VO2 in I4/m by r2SCAN+U → magnetization M 0.00 μB/atom
ScTi3CoPd11 in Amm2 by DFT (r2SCAN) → formation energy per atom -0.66 eV per atom